DFT results

We ran ωB97M-V//ωB97X-D3(BJ) on the reactant complex of the gas-phase protolysis Ti(NH2)3I + NH3 → Ti(NH2)4 + HI (singlet) (remark: not checked against measurements) and found that its enthalpy at 298 K relative to the separated reactants is -44.1 kJ/mol.

We ran LAK + defect scattering theory on interstitial C next to a vacancy of Rh in RhSi (space group P213) (in a hole beside the vacant site) (remark: not checked against measurements; only the initial slope, as a whole at.% may add far less) and found that its residual resistivity in the dilute limit is 626 μΩ cm per at.%.

We ran r2SCAN+rVV10 on a single S adatom on bare tetragonal W2N(001), of the β-Mo2N type (remark: this method missed its lab check on barriers; the slab's magnetism may be an artefact; the surface is metastable, as it has a lower form) and found that its hopping diffusion barrier in the easiest direction is 1.271 eV and its hopping diffusion barrier in the second easiest direction is 1.663 eV.

When the band of the skeletal bend at N bonded to two C and Mg (mixed with the Mg-N stretch of N bonded to two C and Mg; rock of CH3 bonded to N; one mode per cell) at the reacting site after the step SiMe3(NMe2) → SiMe3* + NMe2* on bare MgO(100) surface with no adsorbates (cell area 1.4 nm²) is calculated with HSE06-D3(BJ) (remark: such values missed their lab check in r2SCAN+rVV10; the product may have lower forms), the harmonic wavenumber is 489 cm-1.

We ran r2SCAN-D4/SMD//B3LYP-D4 on the reaction of the HF2⁻ anion with Si(OH)F2–GeH3 (model compound for SiGe) that cleaves the Si–Ge linkage in water (with 3 extra explicit water molecules and 1 M etchant, via an associative route) (remark: this method missed its lab check; the change with temperature is unreliable; ωB97M-V's barriers for Ge and SiGe are far above those from measured etch rates) and found that its log10 of the Eyring rate per bond in s⁻¹ (80 °C, 1 mol/L of etchant) is 7.1.

When a short-circuited RuAl(110)/Hf0.5Zr0.5O2(001)/RuAl(110) capacitor with a ferroelectric Pca2_1 film (8 cation planes thick, ordered alloy, CsCl-type RuAl strained to fit the film, abrupt single-domain model, polarization counted from cubic fluorite, with 1 O removed for each outermost cation at its top interface) is calculated with PBEsol on r2SCAN+rVV10 geometries (remark: not checked against measurements), the energy difference between the polarities (polarized up minus down) is 0.42 J/m².

We ran HSE06 on a Ta-on-Zr substitution complexed with interstitial O in baddeleyite (zirconium dioxide) (charge 0, spin 1/2, about C1 symmetry, nucleus: Zr with 8 O at 2.08 to 2.36 Å, 2.11 Å from the atom with the most spin) (remark: this charge is never the stable one; the isotropic part is numerically unsure by about 3 MHz; the isotropic part lacks core polarization) and found that its isotropic ⁹¹Zr hyperfine coupling a is 16.4 MHz.

When a surface Si atom (bonded to 3 Si, and to Cl of the adsorbate; 0.2 Å above the adsorbate-free surface's top heavy atom) beside reacted HCl (split into Cl (on Si) and H (on Si)) on bare Si(111) reconstructed 2×2 with adatoms and rest atoms (surface coverage 0.65 nm⁻²) is calculated with PBEsol ΔSCF on r2SCAN+rVV10 geometries (remark: the real surface's full reconstruction is left out; other products may be lower), the core-level Si 2p3/2 binding energy (from the vacuum level of the adsorbate-free surface, calibrated to one measured line) is 105.13 eV and the core-level Si 2p3/2 binding-energy shift (relative to the substrate's own line) is 0.91 eV.

We ran r2SCAN-D4//ωB97X-D3(BJ) on the product complex of the gas-phase ligand exchange InF3 + SiH(CH3)3 → InHF2 + SiF(CH3)3 (singlet) (remark: not checked against measurements) and found that its enthalpy at 298 K relative to the separated reactants is -209.2 kJ/mol.

When Cd on Hf's site in HfC (space group Fm-3m) (rich limits set by the pure elements or spontaneous vacancies, ignoring other compounds) is calculated with optB86b-vdW on r2SCAN geometries (remark: not checked against measurements), the solution energy (Hf-rich, Cd from bulk Cd) is 6.52 eV and the solution energy (C-rich, Cd from bulk Cd) is 5.10 eV.

When an As• site back-bonded to two Ga and one As, near the interface of Al2O3 grown on As-terminated GaAs(001) (1.6 Å into the GaAs from interface 2, the lower As-terminated (001) face of GaAs against Al2O3, total charge 0, reaction: As-H + H′2 → As-H′ + HH′) is calculated with r2SCAN+rVV10 (remark: one path at one site in one model; an end point may not be fully relaxed; not checked against measurements), the energy of the initial state relative to the neutral passivated site alone and H2 in the gas is 0.14 eV.

We ran optB88-vdW//rev-vdW-DF2 on AlHCl* → AlH* + Cl* on Al/Cu-terminated θ-CuAl2(101) (remark: the same calculation in rev-vdW-DF2 missed its lab check) and found that its activation barrier from the adsorbed reactant is 0.40 eV.

We ran r2SCAN on a Zn atom (neighbours O at 1.91, 1.96 and 2.11 Å; H at 1.56 Å; nearest metal Ga at 2.88 Å; 1.56 Å from the defect) at an O vacancy holding one H (charge -1; as H on metal; the missing O was bonded to 1 In, 1 Ga and 1 Zn; nearest metals Ga at 1.6 Å, In at 1.9 Å, Zn at 1.9 Å, Ga at 3.2 Å and In at 3.5 Å) in amorphous InGaZnO4 generated with a cooling rate of 3 K/ps (remark: such values missed their lab check; a learned potential made the glass; metals trap two of the electrons, and in HSE06 such forms are almost never as stable as charge +1; includes a lasting rearrangement of the glass; the sign means little, as η is near 1) and found that its quadrupole coupling C_Q of ⁶⁷Zn is -30.1 MHz and its field-gradient asymmetry η is 0.96.

We ran PBEsol on site-exchange disorder in platinum dialuminide (PtAl2) (space group No. 225) (degree of long-range order η = 0.74, 1 for perfect order, 0 for a random alloy) and found that its shortest distance from Pt to the nearest Pt is 2.59 Å, its shortest distance from Pt to the nearest Al is 2.36 Å and its shortest distance from Al to the nearest Al is 2.58 Å.

When H abstraction from adsorbed Mo(acac)3, giving Mo(CH3C(O)CC(CH3)O)(acac)2* and H*, on molybdenum(110) bearing an H precoverage of 9.1 nm⁻² (1.75 nm² cell, acac: acetylacetonate) is calculated with rev-vdW-DF2 (remark: this method missed its lab check on clean surfaces' barriers), the activation barrier from the adsorbed reactant is 0.59 eV, the energy of the transition state relative to the gas-phase reactant is -4.89 eV and the energy of the transition state less that on the clean surface, both relative to the gas is 1.30 eV.

We ran HSE06 on N on O's site in a stack of monoclinic HfO2(010) between TiN(001) electrodes with 7.5 more O per nm² (7.4 Å from the electrode's outer plane at interface 1, in the monoclinic HfO2, at a site bonded to 3 Hf, 9.4×10¹³ per cm²) (remark: one site in one model; far spins add noise; not checked against measurements) and found that its formation energy at the electrode's Fermi level (against N2 molecules and O2 molecules) is 4.21 eV.

When bond scission in CH3CH2CH2CH* yielding CH3CH2CH2C* + H* on hexagonal MoSi2(10-11) terminated by Si atoms is calculated with harmonic transition-state theory on r2SCAN+rVV10//rev-vdW-DF2 (remark: the same calculation in rev-vdW-DF2 missed its lab check on barriers), the log10 of the forward rate constant in s⁻¹ (200 °C) is 4.7, the log10 of the forward rate constant in s⁻¹ (300 °C) is 6.1, the log10 of the forward rate constant in s⁻¹ (400 °C) is 7.1 and the log10 of the backward rate constant in s⁻¹ (300 °C, per site at unit coverages) is 7.3.

When 3-atom Sb cluster on the Co(0001) surface (minimum-energy configuration found, non-reacted with the surface) is calculated with r2SCAN+rVV10 (remark: this method missed its lab check; a larger cell may hold a lower, longer shape), the binding energy per atom against isolated adatoms (positive if bound) is 0.06 eV, the energy to detach one atom as an isolated adatom is 0.10 eV and the binding energy per atom against free atoms (positive if bound) is 4.04 eV.

When a vacancy of O next to a vacancy of Si in Si2N2O (space group Cmc21) (in its lowest form at each charge) is calculated with r2SCAN (remark: the spin is unsure; the supercell may bias an open shell's anisotropy; not checked against measurements), the lowest principal value of the elastic dipole (positive if it expands the crystal) (charge 0) is -1.2 eV, the middle principal value of the elastic dipole (positive if it expands the crystal) (charge 0) is 3.0 eV and the highest principal value of the elastic dipole (positive if it expands the crystal) (charge 0) is 3.9 eV.

When the reaction Sn (adatom) + In (top layer) → Sn (top layer) + In (adatom) (incorporation of an adatom) on clean (110)-oriented InAs surface (1.57 nm² surface cell) is calculated with r2SCAN+rVV10, the mean length of the Sn atom's bonds to the host (as an adatom) is 3.10 Å and the mean length of the Sn atom's bonds to the host (in the top layer) is 2.82 Å.

We ran r2SCAN+rVV10//rev-vdW-DF2 on CCH2NH2(ads) → CCHNH2(ads) + H(ads) on CoSi2(110) with mixed Co/Si termination (remark: not checked against measurements) and found that its reaction energy (each species adsorbed separately) is 0.29 eV.

We ran HSE06 on a Ru-on-Ge substitution in rutile germania (space group No. 136) (charge 0, S = 1, approximately D2h symmetry) and found that its net spin on all the Ge atoms is 0.00 electrons, its net spin on all the O atoms is 0.49 electrons and its net spin on all the Ru atoms is 1.50 electrons.

We ran r2SCAN on r2SCAN+rVV10 geometries on a Cl atom (in Cl3Ge; bonded to Ge) of reacted GeCl4 (split into Cl3Ge (on Hf and O) and Cl (on Hf)) on bare m-HfO2(-111) surface (surface coverage 0.76 nm⁻²) (remark: other products may be lower) and found that its Bader charge of Cl (ground state) is -0.46 e, its Bader charge of Cl (with the core hole, counting its charge) is 0.17 e and its adsorbate's gain of Bader electrons with the core hole (which overstates the charge transfer) is 0.23.

When an ordered monolayer of the phosphonic acid C11H23O3P (R-PO(OH)2 → RPO3H* + H*, R = undec-10-enyl, H* on a surface anion) on clean TiO2 anatase (101) is calculated with r2SCAN+rVV10 on rev-vdW-DF2 geometries (remark: not checked against measurements; a small difference, which magnifies errors), the reaction energy per added molecule (on going from 2.58 to 3.45 per nm², negative if favourable) is -2.6 eV.

When substitutional Ga complexed with substitutional S in germanium (Ge) (at the measured lattice, charge +1, atom: Ga with 3 Ge at 2.42 Å and 1 S at 2.60 Å, part of the defect) is calculated with PBEsol ΔSCF on r2SCAN geometries (remark: such values missed their lab check, which had only other elements; one k-point can split like atoms by about 0.3 eV; less sure, as charge may have moved towards the hole), the core-level Ga 2p binding-energy shift (relative to Ga on Ge's site at charge -1) is 0.92 eV.

When an ordered monolayer of the amine C8H19N (R-NH2 → RNH2*, R = octyl) on adsorbate-free Ni(111) surface is calculated with BEEF-vdW on rev-vdW-DF2 geometries (remark: this kind of calculation missed its lab check; at one density or more, not every molecule is bonded to the surface), the packing density with the lowest energy per molecule (out of 3.85, 4.81 and 5.5) is 4.81 molecules/nm².

We ran r2SCAN+rVV10 on an antipolar o-Hf0.5Zr0.5O2 (201) film (Pbca, freestanding, 8 cation layers thick) (Miller indices referred to a 10.0 × 5.2 × 5.1 Å cell, alternating Hf and Zr planes, 3 H2O adsorbed per 75 Å² cell on each surface) (remark: not checked against measurements; sensitive to the arrangement of H) and found that its spacing between cation layers 7 and 8 (counted from the face with the higher vacuum level) is 1.679 Å.

We ran ωB97M-V/C-PCM//B3LYP-D4 on Si–N bond rupture upon H3PO4 attack on the silicon nitride model compound Si(NH2)2(OH)-NHSiH3 in aqueous media (no added explicit waters, c(etchant) = 1 mol dm⁻³, via an associative pathway) (remark: this method missed its lab check; the vibrations don't confirm a saddle) and found that its Gibbs energy of the second transition state relative to the separated reactants (H transfer, 25 °C) is -33.1 kJ/mol.

We ran optB86b-vdW on r2SCAN geometries on an Ag-on-N substitution in niobium mononitride (NbN) (space group No. 187) (remark: not checked against measurements) and found that its solution energy (against bulk Ag and N2) is 11.39 eV.

When an interface-adjacent O vacancy for o-HfO2(100) on a-SiO2 (0.3 Å into the orthorhombic HfO2 from interface 1, total charge 0, reaction: the O vacancy + H2 → 2 H on its cations) is calculated with r2SCAN (remark: one path at one site in one model; the bonds that change differ from those named; not checked against measurements), the forward barrier is 1.33 eV, the reverse barrier is 1.85 eV and the reaction energy (final less initial state) is -0.52 eV.

We ran r2SCAN + a Boltzmann size-effect model on monoclinic cobalt monogermanide (single-crystalline, (110) top surface, I ∥ [001], specularity parameter p = 0 at all surfaces) (remark: not checked against measurements; its bulk resistivity comes from a calculation that missed its lab check) and found that its square-wire resistivity at 295 K (5 nm wide) is 71.3 μΩ cm, its square-wire resistivity at 295 K (10 nm wide) is 55.5 μΩ cm and its square-wire resistivity at 295 K (20 nm wide) is 46.4 μΩ cm.

When H interstitial close to the Si(001)/HfSiO4 interface (4.1 Å into the amorphous HfSiO4 from interface 2, the lower (001) face of Si against HfSiO4, bonded to 1 O at charge +1, bonded to 1 Hf + 1 Si at charge -1, Fermi level at the VBM of Si, against H2 molecules) is calculated with HSE06 (remark: one site in one model; not checked against measurements), the formation energy (charge -1) is 1.64 eV.